First-principles data

compound	symmetry	system	theory	remark	result	experiment
monoclinic benzene (C₆H₆)	P2₁/c	under 1 GPa	r²SCAN+D3(BJ)	-	lowest ω_opt(Γ) (< 0 if imaginary) 49.63 cm⁻¹	-
CuNiAgIn	Pmm2	lattice parameters set to CuAuAgIn values	LDA	-	density of electronic states g(E) within roughly 0.2 eV on either side of the Fermi level 0.510 states/eV per atom	-
Ti₂MnPd₂CoAl₂	P4̄m2	-	PET-OMat-S (machine-learned potential)	-	bulk modulus B 158 GPa	-
W₂CrMn	Fm3̄m	-	MACE-MPA-0 (machine-learned potential)	-	bulk modulus B 316 GPa	-
CaSF₆	C2/m	-	MS1	doubtful: it includes the strain energy of another functional's geometry	E_f -2.2 eV atom⁻¹	-
RhAu3Cu4	I4/mmm	-	MACE-MPA-0 (machine-learned potential)	-	E_f 0.0 eV atom⁻¹	-
MoSe₂	P6̄m2	-	rev-vdW-DF2	-	strong-absorption onset (α = 10 μm⁻¹) 1.694 eV; power reflection coefficient at 589 nm 46.59 %; refractive index at 589 nm 4.924; extinction coefficient at 589 nm 1.335; refractive index at 193 nm 1.145; extinction coefficient at 193 nm 1.793	MoSe2 (2H, P63/mmc): refractive index 4.8 (at 630 nm, Kramers-Kronig reflectivity)
Os₂As₂TeSe	P1̄	-	revM11	-	calculated direct gap Eg,dir 6.561 eV	-
Sc5Co4Sb	P4/mmm	spins ferromagnetic	MS-PBEl	-	magnetization M 0.1 μ_B/atom	-
CaHfS₃	R3̄	-	HSE06	-	calculated direct gap Eg,dir 3.417 eV; median photon energy hν for optical transitions 6.781 eV	-
BaAu	Pm-3m	-	N12-SX	-	density of electronic states g(E) within roughly 0.2 eV on either side of the Fermi level 0.632 states/eV per atom; average vF 7.980 10⁵ m/s	-
Nb8Cd	I4/mmm	-	GFN1-xTB (tight binding)	-	volume 19 Å³ per atom	-